Calculated properties

PBEsol gives tetragonal tungsten disilicide in I4/mmm, no. 139 a D(E) averaged from about 0.4 eV below to about 0.4 eV above E$_F$ of 0.137 states/eV per atom. PBE predicts that the point defect V$_{Si}$ (q = 0) (site 2 of 5) in trigonal SnSi$_5$C$_6$ in P3m1, no. 156 (periodic cell with 36 atoms) has an average nearest-neighbor outward relaxation at the defect site of 0.352 Å and a greatest distance moved by any host atom of 0.406 Å.